{"formula": "WMoS₄", "sg": "P6̄m2", "case": "neutral tungsten-site vacancy, 24-atom cell", "xc": "HSE06 hybrid DFT", "computed gap between filled and empty levels [eV]": 0.110}
{"formula": "NbSn₃S₈", "sg": "P3̄m1", "xc": "r2SCAN+rVV10", "remark": "doubtful: it includes the strain energy of another functional's geometry", "formation energy [eV per atom]": -0.68}
{"formula": "InAl₂P₂As", "sg": "P3m1", "case": "neutral interstitial oxygen, 24-atom cell, from the pure elements", "xc": "DFT (PBEsol)", "remark": "doubtful", "formation energy [eV]": -2.26}
{"formula": "HfTaNbC3", "sg": "Imm2", "case": "(010) surface, 4.5 Å film", "xc": "PET-OMat-S (machine-learned potential)", "surface energy [J/m²]": 1.57}
{"formula": "AgAl", "sg": "P6̄m2", "case": "neutral aluminum on the silver site, 36-atom cell", "xc": "DFT-LDA", "mean outward shift of the defect site's first shell of neighbours [Å]": 0.000, "largest shift of a host atom [Å]": 0.022}
{"formula": "Ga₃Sn", "sg": "Cm", "case": "cadmium dopant on a gallium site (site 1 of 3), 1 in 24", "xc": "revPBE", "remark": "doubtful: it includes the strain energy of another functional's geometry", "substitution energy [eV]": 0.10}
{"formula": "rutile GeO2", "sg": "P42/mnm", "case": "(100) surface, 11.1 Å film", "xc": "r2SCAN meta-GGA", "electron affinity [eV]": 6.16}
{"formula": "Ge₅Si₄C₃", "sg": "Cm", "xc": "SCAN", "remark": "doubtful: it includes the strain energy of another functional's geometry", "formation energy [eV per atom]": 0.33}